Formula & System & Functional & Remark & E$_{B}$(Ni 2p3/2) − E$_{B}$(substrate Ni 2p3/2) [eV] & Initial-state component of the Ni 2p3/2 binding energy shift with respect to the substrate line [eV] & Core-hole screening contribution to the Ni 2p3/2 BE shift relative to the substrate signal [eV] \\
\hline
bare (010) surface of NiSi (space group Pnma, b < a and b < c) & surface Ni atom (bonded to 4 Si, and to Cl of the adsorbate; 0.1 Å above the adsorbate-free surface's top heavy atom) beside reacted BCl3 (split into BCl2 (on Ni and Si) and Cl (on Si)), surface coverage 0.89 nm⁻² & r²SCAN ΔSCF on r²SCAN+rVV10 geometries & its lab check passed, but had no case like this; the thin slab distorts; the surface is metastable, as it has a lower form; other products may be lower & -0.98 & -0.88 & -0.10 \\